Computed values

At the PBEsol level, tetragonal Pb2 Ru1 in P4/mmm shows a formation energy of 0.29 eV/atom.
At the PBEsol level, cubic Al1 Mg2 Nb1 O6 in Fm$\bar{3}$m shows a formation energy of -2.52 eV/atom.
According to GAM, cubic Si3 Zr1 in Pm$\bar{3}$m has a volume of 13.8 Å³/atom.
According to MACE-MPA-0 (machine-learned potential), CoNi2Cu2 in Imm2 has a formation energy of 0.07 eV/atom.
According to HSE06, rhombohedral Fe4 Ga3 Zn1 in R$\bar{3}$m (remark: doubtful: the run may have ended in a false, metastable or unconverged electronic or spin state) has a density of states within about 0.2 eV of the Fermi level of 0.361 states/eV per atom, a spin polarisation near the Fermi level of -46.87 % and a largest spin moment on one atom of 2.822 μB.
At the PET-OMat-S (machine-learned potential) level, tetragonal Ga1 Ni1 Se2 in P$\bar{4}$m2 shows a formation energy of -0.37 eV/atom.
According to PBEsol, hexagonal F3 La1 in P6$_3$/m has a bulk modulus of 54 GPa. As measured, F3 La1 (tysonite, P-3c1) has a bulk modulus of 104.9 GPa.
According to HSE06+D3, CO$_2$-III in Cmce has an electron effective mass of 0.71 m_e.